In-Ga-Zn oxide (amorphous, 1:2:1 metal atomic ratio), Zn atom (bonded to 5 O; to 4 O without the defect; 2.26 Å from the defect) at interstitial H (charge -1; as a hydroxyl; nearest metals Zn at 2.3 Å, Ga at 2.4 Å, Zn at 2.9 Å, In at 2.9 Å and Ga at 3.0 Å) by DFT-r2SCAN (remark: such values missed their lab check; a learned potential made the glass; metals trap two of the electrons, and in HSE06 such forms are almost never as stable as charge +1; includes a lasting rearrangement of the glass) -> quadrupole coupling C_Q of ⁶⁷Zn 32.6 MHz, field-gradient asymmetry η 0.50